Calculated properties

We ran ωB97M-V//r2SCAN+rVV10 on the reaction Si-H* + HfCp2Me2 → Si-Hf(C5H5)2Me* + CH4 (HfCp2Me2 = bis(cyclopentadienyl)dimethylhafnium) on H-terminated Si(100)-(2×1), one H per surface dimer atom (1.18 nm² of surface per supercell) (remark: r2SCAN+rVV10 missed its lab check on barriers) and found that its barrier height measured from the adsorbed state is 1.15 eV and its ETS relative to the separated reactants is 0.47 eV.